r2SCAN+rVV10 run on P213 CoSi(100) on Fm-3m KCl(100) finished: shortest distance across = 2.50 Å, interface dipole = 2.09 eV
r2SCAN+rVV10 run on Fm-3m Ag(100) on Cmcm Sr3Sn2O7(100) finished: shortest distance across = 2.45 Å, interface dipole = 2.02 eV
r2SCAN+rVV10 run on Fm-3m Ag(111) on P6322 BaAl2O4(0001) finished: shortest distance across = 2.60 Å, interface dipole = 0.509 eV
r2SCAN+rVV10 run on Rh(111) grown on Ge(111) finished: shortest distance across = 2.39 Å, interface dipole = 0.331 eV
r2SCAN+rVV10 run on TiSe(10-10) grown on Bi2O2Te(112) finished: shortest distance across = 2.81 Å, interface dipole = -0.237 eV
r2SCAN+rVV10 run on Y3Ge4(001) grown on TlInSe2(100) finished: shortest distance across = 2.76 Å, interface dipole = -1.45 eV
r2SCAN+rVV10 run on Yb3Si5(10-10) grown on FeSi(100) finished: shortest distance across = 2.21 Å, interface dipole = -0.428 eV
r2SCAN+rVV10 run on Fm-3m NbN(100) on P31c Si3N4(10-10) finished: shortest distance across = 1.71 Å, interface dipole = -0.385 eV
r2SCAN+rVV10 run on NiSi(111) grown on cubic HfO2(111) finished: shortest distance across = 1.69 Å, interface dipole = 0.502 eV
r2SCAN+rVV10 run on TbMg(100) grown on cubic ZnS(100), coincidence cell 2 finished: shortest distance across = 2.55 Å, interface dipole = -2.82 eV
r2SCAN+rVV10 run on TiAl(101) grown on Ag5SbS4(110) finished: shortest distance across = 2.31 Å, interface dipole = -0.755 eV
r2SCAN+rVV10 run on Fm-3m YP(100) on I4/mmm Rb2HgO2(001), fit 2 finished: shortest distance across = 3.55 Å, interface dipole = 1.23 eV